Computed values

Formula	Space group	System	Method	Result	experiment
TlRuO3	P-31c	-	HSE06	theoretical lowest direct bandgap 1.39 eV	-
MnTiO4	Pmn21	-	r²SCAN+U	theoretical lowest direct bandgap 1.48 eV	-
PbS2	P-3m1	-	HSE06	theoretical lowest direct bandgap 0.98 eV	-
ZnHfO3	Pc	-	r²SCAN	theoretical lowest direct bandgap 1.77 eV	-
CoPd2HfO6	P-1	-	r²SCAN+U	theoretical lowest direct bandgap 0.44 eV	-
BaAuGaSe3	P4/mcc	-	r²SCAN	theoretical lowest direct bandgap 1.59 eV	-
Bi2CoSnO6	Pc	-	r²SCAN+U+rVV10	theoretical lowest direct bandgap 3.05 eV	-
AgHf2O3(BO3)	P-1	-	HSE06	theoretical lowest direct bandgap 3.91 eV; density 8.25 g/cm3	-
SnCN2	Pnma	spin-paired calculation	r²SCAN	theoretical lowest direct bandgap 2.20 eV	-
Li2SrF4	I-4	-	HSE06	theoretical lowest direct bandgap 9.45 eV	-
YMgPTe	Pnma	-	HSE06	theoretical lowest direct bandgap 1.24 eV	-
beta-CuI	P-3m1	-	r²SCAN+rVV10	theoretical lowest direct bandgap 2.09 eV	CuI (sphalerite, F-43m): band gap 2.95 eV (298 K, direct)